{"compound": "barium palladium phosphide BaPd₈P₂", "space_group": "C2/m", "method": "r2SCAN meta-GGA", "density of states N(E) averaged over approximately EF ± 0.4 eV [states/eV per atom]": 0.409}